DFT results

Compound; Symmetry; Theory; Result
Y5CTe4; I4; r2SCAN+rVV10; "absorptive part of the interband relative permittivity at 3 eV 5.9; absorptive part of the interband relative permittivity at 5 eV 10"
RbTlO2; R-3m, No. 166; r2SCAN; "mean net atomic charge of Rb from Bader analysis 0.83 e; mean net atomic charge of Tl from Bader analysis 1.50 e; mean net atomic charge of O from Bader analysis -1.16 e"
Sr3SmRhO6; R-3c, No. 167; r2SCAN; "in-plane (ab) hole effective mass 4.4 mₑ; m*h,∥c 4.1 mₑ"
Tb3ONSe2; C2/m, No. 12; r2SCAN; "C11 149 GPa; C12 46.7 GPa; C13 41.0 GPa; C22 169 GPa; C23 62.7 GPa; C33 144 GPa"